the aqueous oxidation of the Ge-Si bond of GeH2(SiH3)-SiH3 (a cluster model of SiGe) by HO2⁻, 4 further explicit waters, etchant at 1 mol/L, multistep oxidation | ωB97M-V/SMD//B3LYP-D4 (remark: this method missed its lab check; ωB97M-V's barriers for Ge and SiGe are far above those from measured etch rates) | gas-phase electronic energy component of the Gibbs free energy of activation at 25 °C -79.0 kJ/mol | solvation part of ΔG$_{act}$ (continuum model, T = 25 °C) 74.7 kJ/mol | zero-point component ΔE$_{ZPE}$ of the Gibbs activation energy at 25 °C 2.9 kJ/mol | ΔH‡_thermal (25 °C, excl. ZPE) 3.4 kJ/mol | −TΔS contribution to ΔG‡ at 25 °C 43.0 kJ/mol
the reaction RuF5* → RuF4* + F* on Ru(0001) precovered with 13.8 Al per nm², 1.02 nm² cell | harmonic transition-state theory on rev-vdW-DF2 (remark: this method missed its lab check on clean surfaces' barriers; may be too fast, as any rise to the separated fragments isn't counted; further bonds break past the saddle) | log10 of the reactive sticking coefficient at 300 °C 0.0
non-crystalline In–Ga–Zn oxide with [In]:[Ga]:[Zn] = 1:4:1, 22 non-hydroxyl O atoms (those within 4 Å of the defect) at an O vacancy holding two H (charge +2; as one H on metal and a hydroxyl; the missing O was bonded to 2 Ga and 1 Zn; nearest metals Ga at 1.8 Å, Ga at 1.9 Å, Zn at 2.6 Å, Ga at 2.9 Å and Ga at 3.7 Å) | r2SCAN (remark: not checked against measurements; a learned potential made the glass; without the cell's charged background, about 0.2 eV higher per unit of positive charge) | mean initial-state chemical shift in O 1s binding energy with respect to the same sites in the defect-free host 0.26 eV
InGaZnO4 (R3m) with La on 6.25% of the Ga sites (7.7×10²⁰ cm⁻³), crystal with Ga and Zn in separate layers, periodic array of neutral dopants, at the undoped r2SCAN lattice, no spin-orbit coupling | TASK on r2SCAN geometries (remark: not checked against measurements) | relative conduction band velocity at E$_F$ assuming one electron per dopant (doped over undoped, with the dopant-array band-folding correction) 0.98 | spectral weight of the unfolded conduction band at the hypothetical E$_F$ for n = N$_{dopant}$ 95 % | proportion of conduction-band wavefunction weight on La sites at E$_F$ assuming one electron per dopant 0.8 % | contribution of the replaced host atom to the conduction band before doping, at the Fermi level for one electron per dopant 1.1 %